Computed values

* TaV4Sb4 [I4/m]: r²SCAN nearest-neighbour V–Sb distance 2.71 angstrom, nearest-neighbour Ta–V distance 2.82 angstrom
* In8Sn3Bi2 [C2/m]: r²SCAN nearest-neighbour In–Sn distance 3.07 angstrom, shortest In–In distance 3.08 angstrom, nearest-neighbour In–Bi distance 3.10 angstrom
* CuAu5Ga2 [Pbam]: r²SCAN nearest-neighbour Au–Ga distance 2.56 angstrom, nearest-neighbour Cu–Au distance 2.74 angstrom
* Sr3GaSb3 [P2_1/c]: r2SCAN+rVV10 nearest-neighbour Ga–Sb distance 2.65 angstrom, nearest-neighbour Sr–Ga distance 3.17 angstrom, nearest-neighbour Sr–Sb distance 3.22 angstrom
* ScPt6Al [P4/mmm]: r²SCAN nearest-neighbour Pt–Al distance 2.74 angstrom, shortest Pt–Pt distance 2.74 angstrom, nearest-neighbour Sc–Pt distance 2.79 angstrom
* K2LiNp3S8 [P1]: r2SCAN+rVV10 nearest-neighbour Li–S distance 2.58 angstrom, nearest-neighbour Np–S distance 2.60 angstrom, nearest-neighbour K–S distance 2.99 angstrom
* Ba2Zn4SnGe3 [P-4m2]: r²SCAN nearest-neighbour Zn–Ge distance 2.54 angstrom, nearest-neighbour Zn–Sn distance 2.74 angstrom, nearest-neighbour Ba–Zn distance 3.44 angstrom
* V3W2Cr [Cmmm]: r²SCAN nearest-neighbour V–Cr distance 2.61 angstrom, nearest-neighbour V–W distance 2.62 angstrom
* Ca2Zn15Al2 [R-3m]: r²SCAN shortest Zn–Zn distance 2.55 angstrom, shortest Al–Al distance 2.60 angstrom, nearest-neighbour Ca–Al distance 3.13 angstrom
* Cs3AuTe [P2_1/m]: r2SCAN+rVV10 shortest Au–Au distance 2.90 angstrom, nearest-neighbour Cs–Au distance 3.43 angstrom, nearest-neighbour Cs–Te distance 3.72 angstrom
* CaMg3Al2 [C2/m]: r²SCAN shortest Al–Al distance 2.62 angstrom, nearest-neighbour Mg–Al distance 2.81 angstrom, nearest-neighbour Ca–Al distance 3.23 angstrom
* LiUI4Cl2 [C2]: r2SCAN+rVV10 nearest-neighbour Li–Cl distance 2.40 angstrom, nearest-neighbour U–Cl distance 2.56 angstrom, nearest-neighbour Li–I distance 2.80 angstrom, nearest-neighbour U–I distance 2.88 angstrom
* BiSbO4 [P2_1/c]: r²SCAN nearest-neighbour Sb–O distance 1.93 angstrom, nearest-neighbour Bi–O distance 2.28 angstrom
* Y2ZnGa3 [Imm2]: r²SCAN nearest-neighbour Zn–Ga distance 2.47 angstrom, shortest Ga–Ga distance 2.50 angstrom, nearest-neighbour Y–Ga distance 3.10 angstrom
* HgCdS2 [Pnma]: r2SCAN+rVV10 nearest-neighbour Hg–S distance 2.47 angstrom, nearest-neighbour Cd–S distance 2.56 angstrom
* YMg2Co [Cmcm]: r²SCAN nearest-neighbour Mg–Co distance 2.70 angstrom, nearest-neighbour Y–Co distance 2.85 angstrom